Crystal  Symmetry  Functional  Remark  ΔE relative to P6̄m2 [meV per atom]
cubic aluminium nitride  No. 216  PET-MAD-S 1.6 (machine-learned potential)  doubtful: it includes the strain energy of another functional's geometry  -488.6